crystal; space group; system; method; remark; result
sinoite (Si2N2O); -; Mn_Si defect, total magnetic moment 3 μB for q = 0 and 4 μB for q = -1; HISS; such values missed their lab check; "relaxation energy (charge 0, from the geometry of charge -1) 0.97 eV; Huang Rhys factor (charge 0, from the geometry of charge -1) 15; effective phonon energy (charge 0, along the 0/-1 configuration coordinate) 56 meV; relaxation energy (charge -1, from the geometry of charge 0) 1.08 eV; Huang Rhys factor (charge -1, from the geometry of charge 0) 17; effective phonon energy (charge -1, along the 0/-1 configuration coordinate) 54 meV"
tetragonal SrTiO3; -; Ag_Ti defect, total magnetic moment 2 μB for q = -1 and 1 μB for q = -2; DD-r²SCAN; "depends on the cell's size; may include a distortion of the host itself; such values missed their lab check"; "relaxation energy (charge -1, from the geometry of charge -2) 1.01 eV; Huang Rhys factor (charge -1, from the geometry of charge -2) 39; effective phonon energy (charge -1, along the -1/-2 configuration coordinate) 20 meV; relaxation energy (charge -2, from the geometry of charge -1) 1.05 eV; Huang Rhys factor (charge -2, from the geometry of charge -1) 40; effective phonon energy (charge -2, along the -1/-2 configuration coordinate) 20 meV"
AlN; -; C_Al defect, total magnetic moment 1 μB for q = -2 and 0 μB for q = -3, metastable configuration at q = -3; HISS; "it has rearranged away from the named sites; one charge is never the lowest (negative U); such values missed their lab check"; "relaxation energy (charge -2, from the geometry of charge -3) 1.38 eV; relaxation energy (charge -3, from the geometry of charge -2) 2.15 eV"
beta-Ga2O3; -; S_O-V_O associate, O sites: CN = 3 to Ga, d_avg = 1.91 Å, and CN = 3 to Ga, d_avg = 1.91 Å, M = 0 μB (q = +2), 1 μB (q = +1), metastable at q = +2; DD-r²SCAN; "one charge is never the lowest (negative U); such values missed their lab check"; relaxation energy (charge +2, from the geometry of charge +1) 1.57 eV
MgO; -; substitutional vanadium impurity at the magnesium site, total magnetic moment 0 μB for q = +3 and 1 μB for q = +2; DD-r²SCAN; such values missed their lab check; "relaxation energy (charge +3, from the geometry of charge +2) 1.20 eV; Huang Rhys factor (charge +3, from the geometry of charge +2) 15; effective phonon energy (charge +3, along the +3/+2 configuration coordinate) 73 meV; relaxation energy (charge +2, from the geometry of charge +3) 1.23 eV; Huang Rhys factor (charge +2, from the geometry of charge +3) 16; effective phonon energy (charge +2, along the +3/+2 configuration coordinate) 70 meV"
α-Al2O3; -; Ge_Al-V_O associate, total magnetic moment 0 μB for q = +3 and 1 μB for q = +2, metastable configuration at q = +2; HSE; "one charge is never the lowest (negative U); the pair isn't bound at some charges; such values missed their lab check"; "relaxation energy (charge +3, from the geometry of charge +2) 1.62 eV; Huang Rhys factor (charge +3, from the geometry of charge +2) 29; effective phonon energy (charge +3, along the +3/+2 configuration coordinate) 49 meV; relaxation energy (charge +2, from the geometry of charge +3) 1.60 eV; Huang Rhys factor (charge +2, from the geometry of charge +3) 28; effective phonon energy (charge +2, along the +3/+2 configuration coordinate) 49 meV"
GaP; -; P_Ga defect, total magnetic moment 0 μB for q = 0 and 1 μB for q = -1; DD-r²SCAN; such values missed their lab check; "relaxation energy (charge 0, from the geometry of charge -1) 0.31 eV; Huang Rhys factor (charge 0, from the geometry of charge -1) 12; effective phonon energy (charge 0, along the 0/-1 configuration coordinate) 25 meV; relaxation energy (charge -1, from the geometry of charge 0) 0.29 eV; Huang Rhys factor (charge -1, from the geometry of charge 0) 12; effective phonon energy (charge -1, along the 0/-1 configuration coordinate) 23 meV"
beta-SiC; -; Ru_Si defect, total magnetic moment 1 μB for q = +1 and 0 μB for q = 0; DD-r²SCAN; such values missed their lab check; "relaxation energy (charge +1, from the geometry of charge 0) 0.23 eV; Huang Rhys factor (charge +1, from the geometry of charge 0) 2.7; effective phonon energy (charge +1, along the +1/0 configuration coordinate) 73 meV; relaxation energy (charge 0, from the geometry of charge +1) 0.23 eV; Huang Rhys factor (charge 0, from the geometry of charge +1) 2.7; effective phonon energy (charge 0, along the +1/0 configuration coordinate) 75 meV"
rutile GeO2; P4_2/mnm, No. 136; W_Ge defect, total magnetic moment 0 μB for q = +2 and 1 μB for q = +1; HISS; such values missed their lab check; "relaxation energy (charge +2, from the geometry of charge +1) 0.95 eV; Huang Rhys factor (charge +2, from the geometry of charge +1) 14; effective phonon energy (charge +2, along the +2/+1 configuration coordinate) 59 meV; relaxation energy (charge +1, from the geometry of charge +2) 0.98 eV; Huang Rhys factor (charge +1, from the geometry of charge +2) 15; effective phonon energy (charge +1, along the +2/+1 configuration coordinate) 59 meV"
Ge; -; B_Ge-N_Ge associate, total magnetic moment 0 μB for q = 0 and 1 μB for q = -1; DD-r²SCAN; "the pair isn't bound at some charges; such values missed their lab check"; "relaxation energy (charge 0, from the geometry of charge -1) 0.07 eV; Huang Rhys factor (charge 0, from the geometry of charge -1) 3.4; effective phonon energy (charge 0, along the 0/-1 configuration coordinate) 22 meV; relaxation energy (charge -1, from the geometry of charge 0) 0.06 eV; Huang Rhys factor (charge -1, from the geometry of charge 0) 3.0; effective phonon energy (charge -1, along the 0/-1 configuration coordinate) 19 meV"
rhombohedral LaAlO3; R-3c; Sb on Al's site, net spin 1 μB at charge +1 and 0 μB at charge 0; HISS; "one charge is never the lowest (negative U); such values missed their lab check"; "relaxation energy (charge +1, from the geometry of charge 0) 1.63 eV; Huang Rhys factor (charge +1, from the geometry of charge 0) 65; effective phonon energy (charge +1, along the +1/0 configuration coordinate) 22 meV; relaxation energy (charge 0, from the geometry of charge +1) 2.07 eV; Huang Rhys factor (charge 0, from the geometry of charge +1) 50; effective phonon energy (charge 0, along the +1/0 configuration coordinate) 38 meV"
ZnO; -; Ru_Zn defect, total magnetic moment 0 μB for q = +2 and 1 μB for q = +1, metastable configuration at q = +1; r²SCAN; "a lower electronic state was found; from an extrapolated curve; such values missed their lab check"; "relaxation energy (charge +1, from the geometry of charge +2) 0.83 eV; Huang Rhys factor (charge +1, from the geometry of charge +2) 25"
GaAs; -; Si_As-V_Ga associate, total magnetic moment 0 μB for q = 0 and 1 μB for q = -1; HISS; "it has rearranged away from the named sites; the same atoms are lower as another defect; one charge is never the lowest (negative U); from an extrapolated curve; such values missed their lab check"; relaxation energy (charge 0, from the geometry of charge -1) 0.94 eV
monoclinic ZrO2; -; Pt_Zr defect, total magnetic moment 0 μB for q = -2 and 1 μB for q = -3; DD-r²SCAN; "one charge is never the lowest (negative U); from an extrapolated curve; such values missed their lab check"; "relaxation energy (charge -3, from the geometry of charge -2) 1.29 eV; Huang Rhys factor (charge -3, from the geometry of charge -2) 30"
2H-WSe2; -; Cl_Se defect, total magnetic moment 0 μB for q = +1 and 1 μB for q = 0; DD-r²SCAN; "from an extrapolated curve; such values missed their lab check"; "relaxation energy (charge 0, from the geometry of charge +1) 0.16 eV; Huang Rhys factor (charge 0, from the geometry of charge +1) 11"
wurtzite GaN; P63mc; B on Ga's site next to Li on Ga's site, net spin 1 μB at charge +1 and 0 μB at charge 0, in a metastable form at charge +1; r²SCAN; "the same atoms are lower as another defect; the spin is unsure; one charge would lose its carrier to a band; from an extrapolated curve; such values missed their lab check"; "relaxation energy (charge +1, from the geometry of charge 0) 0.21 eV; Huang Rhys factor (charge +1, from the geometry of charge 0) 3.9"
α-quartz SiO2; P3221; B on Si's site next to interstitial Cu, net spin 0 μB at charge 0 and 1 μB at charge -1; HSE; "one charge is never the lowest (negative U); from an extrapolated curve; such values missed their lab check"; "relaxation energy (charge -1, from the geometry of charge 0) 2.10 eV; Huang Rhys factor (charge -1, from the geometry of charge 0) 58"
beta-Si3N4; -; P_Si-P_Si associate, total magnetic moment 1 μB for q = -1 and 0 μB for q = -2; HISS; "it has rearranged away from the named sites; one charge is never the lowest (negative U); such values missed their lab check"; "relaxation energy (charge -1, from the geometry of charge -2) 1.44 eV; Huang Rhys factor (charge -1, from the geometry of charge -2) 28; effective phonon energy (charge -1, along the -1/-2 configuration coordinate) 47 meV; relaxation energy (charge -2, from the geometry of charge -1) 1.34 eV; Huang Rhys factor (charge -2, from the geometry of charge -1) 22; effective phonon energy (charge -2, along the -1/-2 configuration coordinate) 55 meV"
Si; -; Ge_Si-N_Si associate, total magnetic moment 1 μB for q = 0 and 0 μB for q = -1; HISS; such values missed their lab check; "relaxation energy (charge 0, from the geometry of charge -1) 0.34 eV; Huang Rhys factor (charge 0, from the geometry of charge -1) 19; effective phonon energy (charge 0, along the 0/-1 configuration coordinate) 18 meV; relaxation energy (charge -1, from the geometry of charge 0) 0.25 eV; Huang Rhys factor (charge -1, from the geometry of charge 0) 14; effective phonon energy (charge -1, along the 0/-1 configuration coordinate) 17 meV"
cubic Y2O3; Ia-3, No. 206; Sb_Y defect, Y site surrounded by 6 O atoms averaging 2.28 Å away, m_tot(q = 0) = 0 μB, m_tot(q = -1) = 1 μB, q = 0 not in its ground-state configuration; HISS; "one charge is never the lowest (negative U); from an extrapolated curve; such values missed their lab check"; relaxation energy (charge -1, from the geometry of charge 0) 2.39 eV
ordered Ga0.5Al0.5Sb; P-4m2, No. 115; Rh_Ga defect, chemically ordered alloy; DD-RSH-CAM; "a lower state may be missing; a charge may not be stable; unreliable, as a larger cell changes the relaxation energy greatly"; "relaxation energy (electron capture at charge +1) 0.28 eV; mean phonon energy (electron capture at charge +1) 13 meV"
zinc-blende BN; -; N_B defect, total magnetic moment 1 μB for q = -1 and 0 μB for q = -2, metastable configuration at q = -2; HSE; such values missed their lab check; "relaxation energy (charge -1, from the geometry of charge -2) 0.73 eV; Huang Rhys factor (charge -1, from the geometry of charge -2) 7.7; effective phonon energy (charge -1, along the -1/-2 configuration coordinate) 87 meV; relaxation energy (charge -2, from the geometry of charge -1) 0.87 eV; Huang Rhys factor (charge -2, from the geometry of charge -1) 8.7; effective phonon energy (charge -2, along the -1/-2 configuration coordinate) 92 meV"
cubic ZnS; -; Pb_Zn defect, total magnetic moment 0 μB for q = +2 and 1 μB for q = +1; HSE; such values missed their lab check; "relaxation energy (charge +2, from the geometry of charge +1) 0.52 eV; Huang Rhys factor (charge +2, from the geometry of charge +1) 16; effective phonon energy (charge +2, along the +2/+1 configuration coordinate) 32 meV; relaxation energy (charge +1, from the geometry of charge +2) 0.60 eV; Huang Rhys factor (charge +1, from the geometry of charge +2) 19; effective phonon energy (charge +1, along the +2/+1 configuration coordinate) 31 meV"
C; Fd-3m, No. 227; Al_C-H_i associate, total magnetic moment 0 μB for q = 0 and 1 μB for q = -1; HISS; "the pair isn't bound at some charges; from an extrapolated curve; such values missed their lab check"; relaxation energy (charge -1, from the geometry of charge 0) 3.33 eV